Crystal  Case  Theory  Remark  Infrared intensity (per cell, field normal to the surface) [km/mol]
α-cristobalite SiO2(101) surface with 4.9 single silanol groups per nm²  band of the Zn-C stretch of CH2 bonded to C and Zn (mixed with the bend of OH bonded to Hf and Si; one mode per cell) at the reacting site after the step Hf-O-H* + ZnEt2 → Hf-O-ZnEt* + C2H6 (earlier: HfCl4 binds at O-H and loses Cl as HCl, then H2O replaces the grafted group's Cl with OH, releasing HCl (three times)), cell area 1.6 nm²  GGA-PBEsol  not checked against measurements; another conformer than in r2SCAN+rVV10; the product may have lower forms; less sure, as it couples to atoms that were held  0.9